fluorinated bixbyite In<sub>2</sub>O<sub>3</sub> (111) surface, 3.4 bridging fluorine atoms per nm², after replacing 1.1 O per nm² by 2 F each, reaction O(surface) + 2 HF(g) → 2 F(surface) + H2O(g), 1.78 nm² cell by HSE06//r2SCAN+rVV10 (remark: not checked against measurements) -> average ΔE of reaction over the coverage range from zero to the present coverage -1.19 eV, mean ΔE<sub>rxn</sub> from 0.6 nm⁻² up to this coverage -1.07 eV
reaction Cu(CH3)* → Cu* + CH3* on Al-terminated θ-CuAl2(001) by r2SCAN+rVV10//rev-vdW-DF2 (remark: this method puts whole depositions too far uphill; the surface itself rearranges) -> ΔE<sub>r</sub> (each adsorbed species calculated separately) -0.21 eV